DFT results

trigonal CsK2ScP2O8 [No. 164], uniaxial [11-20] strain of +1.2% / GGA-PBEsol / softest optical mode frequency at q = 0 (negative if unstable): 57.29 cm⁻¹ / mean electronic dielectric constant ε∞: 3.068 / zero-frequency electronic refractive index (directional average): 1.752